Relaxed structures from a DFT study of randomly placed Nb atoms on Al sites in CuAl2 (I4/mcm); 6.2 per 100 lattice sites, or 9% of the Al sites

They can include metastable forms, forms that only their symmetry keeps from distorting, and reference structures, such as a clean host or a free molecule. Many lattices were held, and may come from another functional. Learned potentials proposed many of the starting structures, and made any amorphous part.

A periodic cell (127 Al, 70 Cu and 13 Nb atoms), relaxed in PBEsol with the lattice free:
210
Lattice="-12.1209 -5.9332 4.845 -6.0471 11.8833 -4.7914 -3.0029 -8.9579 -12.1158" pbc="T T T"
Cu -9.096 2.932 -15.701
Al -7.925 -1.072 -14.55
Nb -9.967 0.663 -14.528
Cu -9.033 -3.042 -13.318
Cu -12.235 -0.182 -13.267
Cu -9.107 2.977 -13.281
Al -10.056 -0.955 -12.235
Al -8.165 0.93 -12.15
Al -11.143 1.882 -12.164
Al -4.009 -6.972 -12.096
Al -11.127 -3.995 -12.103
Al -17.266 -3.936 -12.051
Al -4.963 -3.929 -12.121
Al -13.174 -2.172 -12.136
Al -6.846 -2.047 -12.124
Al -16.195 -1.008 -12.059
Al -7.078 3.842 -12.061
Al -8.024 -5.024 -12.046
Al -19.219 -2.079 -12.046
Al -14.195 0.847 -12.026
Al -14.111 -4.939 -11.91
Cu -8.918 -2.941 -10.958
Cu -18.103 -6.003 -10.893
Cu -5.984 -5.992 -10.859
Cu -12.156 -0.125 -10.867
Cu -6.103 0.021 -10.925
Cu -9.162 2.943 -10.871
Cu -8.953 -9.077 -10.809
Cu -12.141 -5.934 -10.828
Cu -15.245 -2.992 -10.836
Al -10.071 -5.018 -9.758
Al -4.965 -1.971 -9.823
Al -6.969 -10.054 -9.673
Al -5.112 -8.115 -9.705
Al -11.048 -7.97 -9.696
Al -8.167 -6.942 -9.695
Al -16.084 -5.032 -9.651
Al -3.995 -5.014 -9.669
Al -19.263 -4.03 -9.667
Al -6.916 -3.885 -9.685
Nb -12.7 -3.41 -9.701
Al -10.668 -1.739 -9.734
Al -14.252 -0.973 -9.698
Al -8.051 -0.923 -9.687
Al -7.1 1.944 -9.664
Al -10.101 -10.999 -9.626
Al -12.983 -9.861 -9.642
Al -17.018 -7.906 -9.578
Al -14.135 -6.834 -9.629
Al -17.314 -2.106 -9.63
Al -16.189 0.87 -9.625
Al -10.146 0.98 -9.634
Al -13.126 1.939 -9.594
Al -11.212 3.869 -9.595
Al -8.149 4.938 -9.632
Cu -15.034 -8.995 -8.485
Cu -6.121 -6.01 -8.488
Cu -18.123 -5.922 -8.465
Cu -12.066 -5.934 -8.451
Cu -9.022 -3.03 -8.522
Cu -15.236 -2.942 -8.453
Cu -12.16 -0.231 -8.466
Cu -6.024 -0.045 -8.503
Cu -15.305 2.872 -8.465
Cu -9.058 2.917 -8.464
Cu -12.187 -11.971 -8.449
Cu -9.065 -9.009 -8.424
Cu -18.22 -0.06 -8.398
Cu -6.109 5.88 -8.416
Al -11.202 -9.899 -7.282
Al -13.064 -7.945 -7.253
Al -4.085 -6.922 -7.262
Nb -15.765 -6.61 -7.262
Al -8.187 -5.049 -7.295
Al -5.155 -3.888 -7.32
Al -11.2 -3.848 -7.305
Al -3.886 -0.898 -7.336
Al -5.059 2.025 -7.28
Al -8.196 6.736 -7.263
Al -14.196 -11.019 -7.239
Al -7.028 -8.067 -7.242
Al -10.118 -6.979 -7.227
Al -2.107 -5.037 -7.239
Al -13.881 -4.674 -7.231
Al -17.196 -3.927 -7.24
Al -13.216 -2.093 -7.228
Al -7.058 -1.944 -7.176
Al -16.138 -0.914 -7.208
Al -9.877 -0.739 -7.22
Al -14.085 0.99 -7.21
Al -17.33 1.978 -7.21
Nb -11.3 2.034 -7.214
Al -7.006 3.847 -7.242
Nb -13.128 3.87 -7.239
Al -10.279 4.843 -7.215
Al -6.993 9.792 -7.204
Al -7.887 1.008 -7.052
Cu -15.075 -8.959 -6.052
Cu -6.136 -5.912 -6.083
Cu -9.163 -2.995 -6.137
Cu -5.795 0.021 -6.066
Cu -12.156 -11.936 -6.036
Cu -9.13 -8.999 -6.047
Cu -12.118 -5.921 -6.016
Cu -3.11 -2.961 -6.047
Cu -15.205 -2.924 -5.996
Cu -12.179 -0.224 -6.023
Cu -18.21 -0.082 -5.986
Cu -15.317 2.875 -6.029
Cu -8.999 2.965 -6.046
Cu -6.14 5.935 -5.996
Cu -12.178 6.107 -6.018
Cu -9.015 8.759 -6.008
Al -11.23 -8.025 -4.885
Al -8.174 -6.931 -4.856
Al -3.996 -5.056 -4.923
Al -16.099 -5.021 -4.874
Al -7.176 -3.82 -4.89
Al -10.095 1.052 -4.864
Al -14.159 4.915 -4.864
Al -14.211 -12.858 -4.844
Al -13.136 -9.926 -4.814
Al -14.182 -6.873 -4.834
Al -10.124 -5.026 -4.849
Nb -12.577 -3.367 -4.793
Al -17.262 -2.092 -4.785
Al -5.127 -2.034 -4.817
Al -10.606 -1.622 -4.796
Al -3.832 1.07 -4.835
Al -19.172 1.946 -4.81
Al -13.123 1.954 -4.844
Nb -6.658 2.312 -4.817
Al -17.256 3.843 -4.776
Nb -11.182 3.856 -4.799
Al -4.825 4.165 -4.845
Al -8.17 4.896 -4.759
Al -14.166 -0.95 -4.67
Nb -7.958 -0.863 -4.709
Al -16.118 0.899 -4.732
Al -10.146 6.704 -4.734
Al -7.068 7.899 -4.743
Cu -6.106 -5.82 -3.713
Cu -2.926 -2.983 -3.669
Cu -15.176 -8.949 -3.62
Cu -12.117 -6.002 -3.645
Cu -9.206 -3.127 -3.583
Cu -15.196 -3.021 -3.648
Cu -12.054 -0.144 -3.582
Cu -5.713 0.041 -3.606
Cu -9.038 2.878 -3.556
Cu -15.23 2.991 -3.617
Cu -6.088 5.846 -3.581
Cu -12.292 5.984 -3.554
Cu -9.227 8.729 -3.612
Cu -3.065 3.107 -3.543
Al -14.003 -4.849 -2.507
Al -4.837 -4.062 -2.496
Nb -6.83 -2.276 -2.452
Al -16.114 -0.895 -2.456
Al -7.764 0.955 -2.484
Al -11.213 2.039 -2.476
Al -13.164 3.847 -2.456
Al -13.166 -7.984 -2.428
Al -10.069 -6.978 -2.448
Al -8.169 -5.065 -2.417
Al -9.705 -0.918 -2.353
Al -2.046 0.978 -2.407
Al -17.144 1.94 -2.36
Al -10.238 4.911 -2.363
Al -16.198 4.98 -2.387
Al -8.168 6.799 -2.371
Al -14.293 6.88 -2.36
Al -11.256 -3.932 -2.32
Al -13.123 -2.024 -2.336
Al -3.915 -1.065 -2.347
Nb -14.139 0.929 -2.348
Al -5.066 2.049 -2.314
Al -7.057 3.8 -2.312
Al -3.884 5.126 -2.306
Al -11.27 7.915 -2.346
Cu -12.062 -6.048 -1.223
Cu -9.11 -3.026 -1.161
Cu -15.185 -2.889 -1.237
Cu -5.881 -0.075 -1.155
Cu -11.824 0.019 -1.194
Cu -9.183 2.954 -1.166
Cu -3.001 3.013 -1.16
Cu -15.224 3.06 -1.153
Cu -12.263 5.885 -1.147
Al -14.128 -6.845 -0.009
Al -10.131 -4.985 0.04
Al -5.094 -2.129 -0.031
Al -11.081 -2.025 -0.01
Al -2.084 -1.065 0.022
Al -7.909 -0.998 -0.045
Al -14 -0.918 -0.044
Al -16.006 0.916 -0.037
Al -13.031 2.044 -0.008
Nb -13.093 -3.852 0.08
Al -7.142 -3.868 0.055
Al -9.83 0.933 0.068
Al -3.977 0.947 0.06
Nb -6.928 2.053 0.059
Al -17.281 3.874 0.089
Cu -12.119 -6.022 1.224
Cu -11.971 0.067 1.224
Cu -9.121 -2.91 1.268
Al -11.221 -3.953 2.388
Al -13.064 -1.989 2.39
Cu -12.19 -5.978 3.646

A periodic cell (127 Al, 70 Cu and 13 Nb atoms), relaxed in PBEsol with the lattice free:
210
Lattice="-3.0191 -3.0678 -12.0914 -3.087 -15.1584 2.39 -14.8602 2.919 2.3973" pbc="T T T"
Cu -5.873 -5.96 -10.898
Cu -9.001 -3.131 -10.854
Cu -2.965 -3.076 -10.87
Al -9.977 -11.241 -9.688
Al -6.97 -9.994 -9.666
Al -10.631 -7.979 -9.714
Al -5.095 -7.984 -9.687
Nb -8.048 -6.948 -9.684
Al -10.074 -5.102 -9.691
Al -3.882 -5.051 -9.682
Al -6.963 -4.063 -9.679
Nb -11.373 -2.452 -9.68
Al -4.997 -2.065 -9.657
Al -13.98 -1.105 -9.708
Al -5.173 -14.14 -9.618
Al -8.041 -13.181 -9.612
Al -13.086 -4.494 -9.646
Al -7 -16.079 -9.532
Cu -9.184 -15.294 -8.496
Cu -11.976 -12.249 -8.502
Cu -6.003 -12.021 -8.478
Cu -15.03 -9.157 -8.55
Cu -17.921 -6.065 -8.545
Cu -14.86 -3.212 -8.472
Cu -8.997 -3.168 -8.453
Cu -8.943 -9.255 -8.407
Cu -11.982 -6.327 -8.435
Cu -5.829 -5.965 -8.43
Cu -2.93 -3.077 -8.43
Al -13.983 -11.126 -7.452
Al -19.15 -7.831 -7.354
Al -10.024 -1.152 -7.389
Al -11.247 -16.263 -7.266
Al -18.901 -14.34 -7.276
Al -13.07 -14.282 -7.328
Al -9.953 -13.216 -7.314
Al -15.943 -13.042 -7.324
Al -11.066 -10.157 -7.265
Nb -17.448 -9.863 -7.328
Al -6.965 -7.965 -7.288
Al -15.914 -7.188 -7.287
Al -3.931 -7.089 -7.269
Al -7.893 -5.143 -7.27
Al -16.92 -4.092 -7.308
Al -11.026 -4.052 -7.265
Al -5.058 -3.889 -7.301
Al -12.858 -2.097 -7.265
Al -7.009 -2.072 -7.272
Al -15.799 -1.093 -7.306
Nb -6.967 -14.298 -7.248
Al -8.064 -11.304 -7.222
Al -5.163 -10.001 -7.198
Al -13.001 -8.253 -7.18
Al -9.745 -7.078 -7.241
Al -13.999 -5.295 -7.179
Cu -9.216 -15.254 -6.089
Cu -15.078 -15.17 -6.113
Cu -18.002 -12.278 -6.09
Cu -12.043 -12.244 -6.098
Cu -15.038 -9.251 -6.133
Cu -17.896 -6.121 -6.122
Cu -11.784 -6.131 -6.089
Cu -14.871 -3.081 -6.079
Cu -8.894 -3.142 -6.066
Cu -3.073 -2.852 -6.084
Cu -11.905 -0.085 -6.051
Cu -6.006 -12.095 -6.039
Cu -9.022 -9.18 -6.016
Cu -5.834 -5.997 -6.01
Al -16.056 -11.2 -5.018
Al -17.015 -8.299 -4.95
Al -7.101 -16.059 -4.918
Al -11.21 -14.318 -4.868
Al -17.001 -14.238 -4.863
Al -5.172 -14.199 -4.899
Al -19.939 -13.325 -4.854
Al -14.136 -13.165 -4.886
Al -8.067 -13.179 -4.913
Al -3.955 -11.324 -4.903
Al -18.932 -10.252 -4.88
Al -13.017 -10.14 -4.903
Al -5.06 -8.282 -4.924
Al -11.113 -8.224 -4.873
Nb -14.22 -6.932 -4.917
Al -12.889 -4.15 -4.883
Al -10.919 -2.217 -4.906
Al -9.994 -11.28 -4.839
Al -6.985 -10.119 -4.809
Al -7.842 -7.108 -4.797
Al -9.759 -5.226 -4.824
Al -16.046 -4.985 -4.773
Al -4.014 -4.707 -4.843
Al -16.96 -2.207 -4.791
Al -13.883 -1.092 -4.843
Al -7.928 -1.112 -4.794
Al -15.79 0.825 -4.806
Al -6.853 -4.006 -4.643
Al -5.018 -1.868 -4.636
Cu -9.108 -15.163 -3.676
Cu -17.966 -12.293 -3.664
Cu -12.094 -12.204 -3.676
Cu -3.01 -9.401 -3.696
Cu -15.031 -9.271 -3.705
Cu -17.932 -6.335 -3.718
Cu -11.956 -6.139 -3.684
Cu -6.034 -12.161 -3.614
Cu -9.038 -9.174 -3.645
Cu -5.618 -6.168 -3.647
Cu -8.964 -3.16 -3.645
Cu -14.899 -3.063 -3.64
Cu -3.058 -2.855 -3.584
Cu -11.795 -0.291 -3.632
Al -12.977 -8.162 -2.585
Al -12.911 -14.369 -2.545
Al -7.047 -14.165 -2.453
Al -10.002 -13.087 -2.524
Al -3.918 -13.135 -2.546
Al -14.134 -11.319 -2.501
Al -11.091 -10.147 -2.46
Al -15.861 -7.191 -2.54
Al -14.052 -5.213 -2.526
Al -5.151 -16.1 -2.429
Al -8.06 -11.188 -2.433
Al -16.893 -10.357 -2.422
Al -5.058 -10.161 -2.405
Al -6.932 -8.165 -2.421
Al -4.003 -7.559 -2.429
Al -10.029 -7.188 -2.44
Nb -7.984 -5.395 -2.43
Nb -2.554 -5.339 -2.399
Al -10.873 -4.247 -2.44
Nb -17.366 -3.97 -2.426
Al -5.058 -4.01 -2.362
Al -12.831 -2.276 -2.431
Nb -6.859 -2.041 -2.393
Al -9.733 -1.152 -2.417
Nb -3.552 -0.447 -2.378
Nb -14.153 0.475 -2.45
Al -15.988 -13.328 -2.266
Al -16.158 -1.324 -2.248
Cu -18.041 -12.293 -1.263
Cu -12.052 -12.247 -1.259
Cu -14.842 -9.173 -1.289
Cu -12.013 -6.195 -1.269
Cu -14.943 -3.246 -1.252
Cu -9.046 -14.992 -1.238
Cu -6.014 -12.142 -1.22
Cu -2.971 -9.369 -1.216
Cu -9.026 -9.178 -1.235
Cu -5.736 -6.208 -1.225
Cu -8.956 -3.185 -1.168
Cu -2.964 -2.879 -1.223
Cu -11.813 -0.285 -1.189
Cu -5.927 0.118 -1.162
Al -2.175 -6.992 -0.171
Al -6.8 -4.018 -0.156
Al -1.009 -4.008 -0.199
Al -12.893 1.827 -0.222
Nb -15.662 -11.461 -0.1
Al -12.876 -10.11 -0.073
Al -16.845 -8.409 -0.084
Al -9.843 -5.287 -0.083
Al -16.024 -5.165 -0.146
Al -12.968 -4.195 -0.073
Al -4.996 -1.998 -0.108
Al -14.012 -1.143 -0.085
Al -15.812 0.848 -0.072
Al -11.042 -14.25 -0.002
Al -4.696 -13.802 0.047
Al -13.948 -13.505 -0.043
Al -8.111 -13.039 0
Al -10.048 -11.162 -0.006
Al -7.027 -10.149 -0.021
Al -5.089 -8.306 0.042
Al -14.011 -7.102 -0.049
Al -7.956 -7.095 -0.031
Al -11.029 -2.334 -0.03
Al -7.974 -1.041 -0.017
Al -2.002 -0.895 0.01
Al -9.841 0.894 0.03
Al -3.97 -11.176 0.086
Al -10.965 -8.133 0.104
Al -3.899 -4.911 0.052
Cu -11.95 -6.125 1.13
Cu -14.939 -3.165 1.144
Cu -17.98 -12.275 1.156
Cu -12.067 -12.199 1.16
Cu -6.06 -12.133 1.216
Cu -14.842 -9.175 1.177
Cu -8.985 -9.14 1.183
Cu -3.014 -9.028 1.172
Cu -5.887 -6.16 1.157
Cu -8.993 -3.245 1.194
Cu -11.886 -0.135 1.186
Al -16.865 -10.287 2.273
Al -12.906 -2.147 2.342
Al -14.153 -11.284 2.374
Al -8.165 -11.251 2.376
Al -11.076 -10.039 2.381
Al -15.838 -7.193 2.356
Nb -9.566 -6.701 2.438
Al -14.036 -5.18 2.364
Al -11.024 -4.133 2.367
Al -13.896 0.854 2.37
Al -7.038 -14.212 2.45
Al -10.123 -13.195 2.548
Al -12.993 -8.088 2.499
Cu -17.906 -12.237 3.627
Cu -12.116 -12.078 3.565
Cu -15.058 -9.231 3.612

A periodic cell (127 Al, 70 Cu and 13 Nb atoms), relaxed in PBEsol with the lattice free:
210
Lattice="11.8641 -6.0555 -0.0093 -2.9809 -9.094 11.9916 -3.0187 -9.2044 -12.0837" pbc="T T T"
Cu -2.941 -9.18 -10.828
Al -0.877 -10.037 -9.764
Al 6.805 -14.399 -9.724
Al 3.789 -13.165 -9.725
Al 1.949 -11.181 -9.721
Cu 2.9 -15.275 -8.579
Cu 5.865 -12.294 -8.563
Cu -0.104 -12.184 -8.505
Cu 2.969 -9.198 -8.486
Cu -2.928 -9.08 -8.46
Al 4.969 -14.401 -7.364
Al 1.929 -13.232 -7.38
Nb -3.467 -12.882 -7.368
Al 6.941 -16.266 -7.265
Al -0.967 -14.32 -7.334
Al 7.888 -13.191 -7.317
Al 3.827 -11.296 -7.333
Al 6.864 -10.266 -7.292
Al -1.783 -10.863 -7.222
Al 0.95 -10.113 -7.185
Al -0.902 -8.142 -7.144
Cu 2.912 -15.259 -6.213
Cu 5.836 -12.319 -6.162
Cu 6.009 -18.31 -6.092
Cu -0.029 -12.227 -6.098
Cu 3.011 -9.243 -6.059
Cu -2.975 -9.071 -6.046
Cu -0.111 -6.045 -6.023
Al 6.849 -20.376 -5.038
Al 8.079 -17.311 -4.974
Al -0.898 -16.209 -4.957
Al 3.732 -13.169 -5.007
Al 5.037 -10.23 -4.958
Al 1.961 -17.207 -4.901
Al 4.904 -16.369 -4.935
Al 6.813 -14.291 -4.89
Al 0.982 -14.196 -4.862
Al -2.045 -13.201 -4.882
Al 3.727 -7.031 -4.867
Al 1.936 -11.113 -4.753
Al 6.788 -8.169 -4.775
Al -2.12 -7.084 -4.762
Al -1.012 -3.963 -4.82
Al 7.77 -11.234 -4.724
Nb 0.883 -8.203 -4.663
Al -0.997 -10.199 -4.592
Cu 2.989 -15.219 -3.782
Cu 6.148 -18.207 -3.682
Cu -2.844 -15.291 -3.723
Cu 8.833 -15.296 -3.665
Cu 5.684 -12.317 -3.733
Cu -0.049 -12.23 -3.671
Cu 8.82 -9.078 -3.683
Cu 3.184 -9.105 -3.635
Cu -0.226 -5.936 -3.616
Al 4.885 -20.187 -2.56
Al 1.934 -19.357 -2.554
Nb 3.837 -17.458 -2.543
Al -2.106 -17.267 -2.455
Nb -5.144 -16.142 -2.525
Al 1.012 -16.148 -2.501
Al 4.949 -14.359 -2.527
Al -4.183 -13.643 -2.492
Nb 7.883 -13.144 -2.469
Nb 6.514 -9.956 -2.543
Al -0.942 -8.122 -2.452
Nb 2.023 -6.889 -2.482
Al 6.858 -16.166 -2.403
Al -0.86 -14.222 -2.445
Nb 2.235 -13.009 -2.444
Nb -2.518 -11.667 -2.43
Al 9.609 -11.089 -2.425
Al 3.935 -11.009 -2.389
Al 1.068 -10.078 -2.385
Al 10.813 -8.098 -2.362
Al 7.874 -7.094 -2.366
Al 3.888 -4.913 -2.428
Al 0.886 -3.985 -2.422
Al 4.851 -7.827 -2.344
Cu 2.929 -21.322 -1.293
Cu -0.024 -18.202 -1.319
Cu 2.986 -15.31 -1.253
Cu 5.664 -12.288 -1.251
Cu -0.061 -12.145 -1.283
Cu 8.78 -9.103 -1.258
Cu 6.071 -18.28 -1.227
Cu -2.85 -15.243 -1.241
Cu -2.905 -9.223 -1.235
Cu -0.182 -5.993 -1.204
Cu 5.897 -5.9 -1.191
Cu 2.909 -2.877 -1.215
Cu 3.039 -9.002 -1.145
Al 7.662 -11.154 -0.179
Al 4.942 -22.406 -0.141
Al 0.88 -20.311 -0.123
Al -2.085 -19.159 -0.096
Al 3.925 -19.213 -0.127
Al 2.057 -17.319 -0.111
Al -3.982 -17.238 -0.14
Al 4.964 -16.316 -0.059
Al -0.827 -16.096 -0.068
Al 6.847 -14.28 -0.073
Al 1.067 -14.114 -0.114
Nb 2.202 -11.319 -0.084
Al -0.921 -10.179 -0.126
Al 0.906 -8.124 -0.08
Al -2.243 -7.042 -0.103
Al 1.899 -5.039 -0.064
Al -1.054 -3.925 -0.06
Al 6.845 -20.501 -0.048
Al 8.014 -17.275 0.025
Al 3.857 -13.419 0.01
Al -2.012 -13.159 -0.033
Al 4.991 -10.173 0.042
Al 6.809 -8.226 -0.031
Al 3.773 -6.918 0.031
Al 7.891 -4.982 0.005
Al 4.961 -3.87 -0.001
Al 0.831 -2.028 -0.006
Nb 9.702 -6.936 0.052
Cu 2.939 -21.272 1.071
Cu 5.959 -18.372 1.148
Cu 0.014 -18.243 1.08
Cu 2.918 -15.355 1.219
Cu -2.929 -15.196 1.153
Cu 5.787 -12.364 1.187
Cu -0.014 -12.181 1.184
Cu 8.843 -9.219 1.166
Cu -2.969 -9.12 1.194
Cu 2.979 -9.028 1.233
Cu -0.206 -6.074 1.156
Cu 5.854 -6.024 1.151
Cu 2.898 -2.976 1.172
Al 4.966 -20.384 2.3
Al 2.019 -19.241 2.283
Al -1.981 -17.225 2.312
Al 6.86 -16.25 2.313
Al -4.936 -16.213 2.315
Al -3.871 -13.171 2.343
Al 2.043 -13.151 2.339
Al 0.999 -10.156 2.317
Al 10.954 -8.116 2.345
Al 7.896 -7.182 2.319
Al 3.796 -5.078 2.348
Al 0.891 -4.06 2.305
Al 3.932 -17.324 2.383
Al 0.891 -16.218 2.361
Al 4.954 -14.424 2.397
Al -0.925 -14.225 2.37
Al 7.893 -13.071 2.394
Al -2.004 -11.166 2.378
Al 3.888 -11.145 2.375
Nb 6.778 -10.189 2.434
Al -0.932 -8.194 2.355
Al 5.017 -8.121 2.352
Al 1.928 -7.069 2.359
Al 9.783 -11.094 2.554
Cu 5.922 -18.315 3.545
Cu 2.892 -15.265 3.617
Cu -2.974 -15.216 3.558
Cu 8.861 -15.177 3.563
Cu 5.788 -12.363 3.608
Cu 0.003 -12.181 3.597
Cu 2.985 -9.101 3.622
Cu 8.986 -9.06 3.608
Cu -0.046 -6.122 3.562
Al 6.803 -20.337 4.722
Al 7.926 -17.28 4.732
Al 6.911 -8.236 4.749
Al 2.014 -17.357 4.76
Al -1.041 -16.286 4.818
Al 4.912 -16.274 4.805
Al 0.838 -14.289 4.768
Al 6.802 -14.34 4.802
Al -2.059 -13.152 4.765
Al 3.82 -13.236 4.825
Al 2.018 -11.169 4.801
Al 7.904 -11.123 4.83
Al 5.063 -10.189 4.788
Al -0.955 -10.118 4.772
Al 0.895 -8.17 4.78
Al -2.049 -7.05 4.772
Al 3.893 -7.022 4.763
Cu 5.849 -18.312 5.932
Cu -2.995 -9.159 5.944
Cu 2.844 -15.262 6.024
Cu 5.905 -12.304 6.002
Cu -0.047 -12.208 5.996
Cu 3.018 -9.118 5.976
Cu 0.035 -6.083 5.963
Al 6.876 -16.255 7.119
Al 0.9 -10.016 7.11
Al 4.983 -14.327 7.224
Al -1.099 -14.205 7.23
Al 7.991 -13.096 7.172
Al 2.036 -13.034 7.156
Al -2.075 -11.185 7.182
Al 3.96 -11.145 7.171
Al -1.012 -8.081 7.194
Nb 6.77 -9.976 7.259
Cu 8.816 -15.216 8.317
Cu 2.925 -15.058 8.393
Cu 5.932 -12.299 8.41
Cu -0.009 -11.991 8.368
Cu 2.903 -9.023 8.37
Al -1.003 -9.943 9.548
Al 6.873 -14.293 9.636
Al 3.87 -13.023 9.595
Al 2.012 -11.061 9.579
Cu -2.964 -9.148 10.785
